## TiV4W (space group F-43m), +2% biaxial strain in the (001) plane, other dimensions held
PBEsol results
near-Fermi-level density of states (DOS, window half-width ≈ 0.2 eV): 1.609 states/eV per atom
energy difference ΔE with respect to the unstrained lattice: 15.01 meV/atom
⟨σ∥⟩ (tension positive): 8.079 GPa